We ran ωB97X-D3(BJ) on gaseous SnMe3(GeH3)⁻ (doublet, anion of: (germyl)trimethyltin) (remark: the ion is at best metastable) and found that its vibrational zero-point energy is 3.450 eV.
We ran ωB97X-D3(BJ) on gaseous tBu⁻ (singlet, anion of: tert-butyl radical) (remark: the ion is at best metastable) and found that its vibrational zero-point energy is 3.123 eV.
We ran ωB97X-D3(BJ) on gaseous Cu(vtms) (name: (vinyltrimethylsilane)copper) and found that its vibrational zero-point energy is 4.208 eV.
We ran ωB97X-D3(BJ) on gaseous ZrF2(OH)⁺ (singlet, cation of: difluoro(hydroxo)zirconium) and found that its vibrational zero-point energy is 0.468 eV, its lowest harmonic wavenumber ν̃_min is 121 cm⁻¹ and its highest vibrational frequency in the harmonic approximation is 3864 cm⁻¹.
When gaseous RuO (name: ruthenium monoxide) is calculated with ωB97X-D3(BJ), the vibrational zero-point energy is 0.058 eV and the vibrational wavenumber in the harmonic approximation is 937 cm⁻¹.
We ran ωB97X-D3(BJ) on gaseous BMe(OH2) (name: aqua(methyl)boron) and found that its vibrational zero-point energy is 1.607 eV, its lowest harmonic wavenumber ν̃_min is 46 cm⁻¹ and its highest vibrational frequency in the harmonic approximation is 3911 cm⁻¹.
We ran ωB97X-D3(BJ) on gaseous SiBr(NMe2)2⁺ (singlet, cation of: bromobis(dimethylamido)silicon) and found that its vibrational zero-point energy is 4.646 eV.
We ran ωB97X-D3(BJ) on gaseous VCp (name: (cyclopentadienyl)vanadium) and found that its vibrational zero-point energy is 2.297 eV.